crystal, system, method, remark, result
"CH₃O_ad → HCHO_ad + H_ad on IrSi (011) (Si-terminated, axes b < a < c)", -, rev-vdW-DF2, not checked against measurements, "reaction energy E_rxn, non-interacting separate adsorbates 0.35 eV"
reaction Rh(acac)* + H* → Rh* + Hacac* on Rh(211), "Hacac: acetylacetone (enol), acac: acetylacetonate", rev-vdW-DF2, this method puts whole depositions too far uphill, "reaction energy E_rxn, non-interacting separate adsorbates 0.27 eV"
reaction MoHCp(CO)3* + O* → MoHCp(CO)2* + CO2* on Mo(110), -, RPBE//rev-vdW-DF2, this method puts whole depositions too far uphill, "reaction energy E_rxn, non-interacting separate adsorbates 0.81 eV"
reaction Ru(CH2CHCH2)2(cod)* + O* → Ru(cyclo[CCH2CH2CHCHCH2CH2CH])(CH2CHCH2)2* + OH* on Ru(0001), "cod: 1,5-cyclooctadiene", r2SCAN+rVV10//rev-vdW-DF2, this method puts whole depositions too far uphill, "reaction energy E_rxn, non-interacting separate adsorbates -1.95 eV"
decomposition of adsorbed CH₃C(C)NC to adsorbed CH₃CC and adsorbed CN on Al/Co-terminated CoAl(110), -, optB88-vdW//rev-vdW-DF2, not checked against measurements; the program warned about an electronic state, "reaction energy E_rxn, non-interacting separate adsorbates -0.21 eV"
otherwise H-saturated Si(001)(2×1), "reaction Si2H6(g) → SiH3* + SiH3* (dissociative adsorption; SiH3 goes to the Sb atom and SiH3 to the Si atom) at the two atoms of one dimer (bare Si and bare Sb), 2.36 nm² cell", HSE06-D3(BJ)//r2SCAN+rVV10 with a CCSD(T) cluster correction, not checked against measurements; other bonds change too; the surface rearranged as it relaxed, E(product) − E(separated reactants) -0.35 eV
dissociation of adsorbed PH₂ into adsorbed PH and H on Ir(111), -, optB88-vdW//rev-vdW-DF2, not checked against measurements, "reaction energy E_rxn, non-interacting separate adsorbates -0.56 eV"
the reaction CH3OH* → CH3* + OH* on Si-terminated MnP-type RhSi(011) (axes b < a < c), -, rev-vdW-DF2, not checked against measurements, "reaction energy E_rxn, non-interacting separate adsorbates -1.67 eV"
*TiH(NH₂)F → *Ti(NH₂)F + *H on the N/Ti-terminated TiN(100) facet, -, RPBE//rev-vdW-DF2, this method puts whole depositions too far uphill, "reaction energy E_rxn, non-interacting separate adsorbates 0.78 eV"
a-Ta₂O₅ (4.7 OH/nm²), "reaction AcOH* → AcOH at a full inhibitor layer of acetic acid (bound by AcOH + OH* → C2H3O2* + H2O; 3.9 per nm²), 1.27 nm² cell", ωB97M-V//r2SCAN+rVV10, r2SCAN+rVV10 missed its lab check on layers' densities and losses; one patch of a glass that a learned potential made; the slab has a lower form, reaction energy with products adsorbed 0.30 eV; ΔE_rxn to the separated products 0.88 eV; product desorption energy 0.58 eV
otherwise Cl-saturated Ge(001)(2×1), "reaction Si3H8(g) → Si2H5* + SiH3* (dissociative adsorption) at the two atoms of one dimer (bare Ge and bare Ge), 2.56 nm² cell", HSE06-D3(BJ)//r2SCAN+rVV10 with a ωB97M-V cluster correction, not checked against measurements; one fragment hasn't reached its own site; other bonds change too, E(product) − E(separated reactants) -0.90 eV
a-Si₂N₂O, "reaction Si-N + HBr → Si-Br + H-N of one molecule with one Si-N bond, at one 1.72 Å bond picked for a low transition state, with the attacked Si bonded to 1 O and 3 N, and the leaving N to 3 Si at angles of 87° and 122° to the bond", r2SCAN+rVV10, this method missed its lab check on reaction energies; a learned potential made the glass; the attacked bond doesn't fully break, "ΔrE relative to the infinitely separated molecule and glass, negative if exoergic 0.37 eV"
the reaction Al(C2H5)2F* → Al(C2H5)2* + F* on Al/Rh-terminated RhAl(110), -, optB88-vdW//rev-vdW-DF2, this method puts whole depositions too far uphill, "reaction energy E_rxn, non-interacting separate adsorbates 0.83 eV"
amorphous organosilicate dielectric (SiCOH) averaging 0.67 methyl groups per silicon atom (simulated as Si₂₇C₁₈O₄₅H₅₄), "reaction Si-O + CH3OH → Si-OCH3 + H-O of one molecule with one Si-O bond, at one 1.62 Å bond picked as typical, with the attacked Si bonded to 3 O and 1 C, and the leaving O to 2 Si at an angle of 150° to the bond", PBE0-D3(BJ) on r2SCAN+rVV10 geometries, the same calculation in r2SCAN+rVV10 missed its lab check on reaction energies; the glass is a bond-switching model, "ΔrE relative to the infinitely separated molecule and glass, negative if exoergic 0.23 eV"
*AlH(CH₃)F → *AlH(CH₃) + *F on the Al/Ir-terminated IrAl(110) facet, -, optB88-vdW//rev-vdW-DF2, this method puts whole depositions too far uphill; a bond is so stretched that an adsorbate may be little more than its pieces, "reaction energy E_rxn, non-interacting separate adsorbates 0.96 eV"
amorphous Si3N4 with 4.3 NH2 and 4.3 NH per nm², "reaction [C2H3O2]* + Hf(NEtMe)4 → NEtMe* + [C2H3O2]Hf(NEtMe)3 (Hf(NEtMe)4 = tetrakis(ethylmethylamido)hafnium) at a full inhibitor layer of acetic acid (bound by AcOH + NH2* → C2H3O2* + NH3; 4.3 per nm²), 1.16 nm² cell", optB88-vdW//r2SCAN+rVV10, not checked against measurements; its edge-sharing tetrahedra may be unusually reactive; one patch of a glass that a learned potential made; the slab has a lower form, energy of the adsorbed products relative to the separated reactants -1.64 eV; overall energy change of reaction from isolated reactants to isolated products -0.65 eV
the reaction Ta(N(CH3)2)5* → Ta(CH3NCH2)(N(CH3)2)4* + H* on N-terminated ε-TaN(10-11), -, optB88-vdW//rev-vdW-DF2, this method puts whole depositions too far uphill, "reaction energy E_rxn, non-interacting separate adsorbates -1.29 eV"
the reaction C2H4* → 2 CH2* on Si-terminated TiSi(210) (axes b < c < a), -, optB88-vdW//rev-vdW-DF2, not checked against measurements, "reaction energy E_rxn, non-interacting separate adsorbates -0.30 eV"
bare W(110), "reaction Hf(NO3)4 → HfN4O12* (with its ring open) at a full inhibitor layer of acetic acid (bound by AcOH → C2H3O2* + ½ H2; 7.4 per nm²), less one molecule per cell,, 1.48 nm² cell", r2SCAN+rVV10, "not checked against measurements; the inhibitors move aside, over an unknown barrier", energy of the adsorbed products relative to the separated reactants -2.59 eV
amorphous SiO₂ at a free-OH density of 1.4 nm⁻², "ligand transfer O* + Htfac → O-H* + tfac* (tfac = trifluoroacetylacetonate), which hands tfac to a top Si atom (originally bonded to 4 O), 1.45 nm² cell", ωB97M-V//r2SCAN+rVV10, "not checked against measurements; one patch of a glass that a learned potential made; other bonds change too; the site is in a strained three-membered ring; the surface is metastable, as it has a lower form", energy of the product relative to the separated reactants -1.47 eV
elementary step CH₂NH₂* + * → CH₂* + NH₂* on Al-terminated Al₃Ta(110), -, RPBE//rev-vdW-DF2, not checked against measurements, "reaction energy E_rxn, non-interacting separate adsorbates -0.62 eV"
dissociation of adsorbed CH₃ into adsorbed CH₂ and H on Pt(111), -, rev-vdW-DF2, not checked against measurements, "reaction energy E_rxn, non-interacting separate adsorbates 0.09 eV"
reaction SiHI* → SiI* + H* on Si-terminated ZrSi2(021) (axes c < a < b), -, rev-vdW-DF2, not checked against measurements, "reaction energy E_rxn, non-interacting separate adsorbates -0.63 eV"
"HCO* → CH* + O* on C49 TiSi₂(021) (Si-terminated, a < c < b setting)", -, rev-vdW-DF2, not checked against measurements, "reaction energy E_rxn, non-interacting separate adsorbates -1.92 eV"
H-covered Si0.5Ge0.5(001)-2×1, "reaction H* + H* → H2(g) (recombinative desorption) at the two atoms of one dimer (Si-H and Si-H), 2.46 nm² cell", ωB97M-V//r2SCAN+rVV10 with a CCSD(T) cluster correction, not checked against measurements; one random arrangement of the alloy, ΔE_rxn (separated products) 2.22 eV; surface reaction energy excluding product desorption 2.17 eV; E_des of the gaseous product 0.05 eV
the reaction Al(N(CH3)2)Cl2* → Al(N(CH3)2)Cl* + Cl* on Al-terminated γ-TiAl(110), -, r2SCAN+rVV10//rev-vdW-DF2, this method puts whole depositions too far uphill; the slab's lower magnetic state isn't used, "reaction energy E_rxn, non-interacting separate adsorbates 0.27 eV"
a-HfO₂ (6.7 OH/nm²), "reaction aniline → aniline* (which only swaps a proton with the surface), 1.19 nm² cell", optB88-vdW//r2SCAN+rVV10, "not checked against measurements; one patch of a glass that a learned potential made; other bonds change too; the step only swaps a proton, and leaves the molecule whole", energy of the adsorbed products relative to the separated reactants -1.39 eV
reaction Hf(N(CH3)2)2(NH3)* → Hf(N(CH3)2)(NH3)* + N(CH3)2* on Hf/N-terminated HfN(100), -, optB88-vdW//rev-vdW-DF2, this method puts whole depositions too far uphill; the program warned about an electronic state, "reaction energy E_rxn, non-interacting separate adsorbates 1.13 eV"
the reaction MoF6* → MoF5* + F* on Si-terminated tetragonal MoSi2(112), -, r2SCAN+rVV10//rev-vdW-DF2, this method puts whole depositions too far uphill, "reaction energy E_rxn, non-interacting separate adsorbates -1.44 eV"
a-MoO₃ with 4.1 OH/nm² (Mo native oxide model), "reaction Ru(C6H6)(chd) → C12H13Ru* + H* (by C-H scission; Ru(C6H6)(chd) = (benzene)(1,3-cyclohexadiene)ruthenium), 1.46 nm² cell", HSE06-D3(BJ)//r2SCAN+rVV10, not checked against measurements; one patch of a glass that a learned potential made, energy of the adsorbed products relative to the separated reactants -1.30 eV
elementary step AlH(CH₃)F* + * → AlHF* + CH₃* on Al-terminated RuAl(100), -, RPBE//rev-vdW-DF2, this method puts whole depositions too far uphill, "reaction energy E_rxn, non-interacting separate adsorbates 0.61 eV"
SiF₃* → SiF₂* + F* on the Si-terminated Mo₃Si(110) surface, -, optB88-vdW//rev-vdW-DF2, not checked against measurements, "reaction energy E_rxn, non-interacting separate adsorbates 0.40 eV"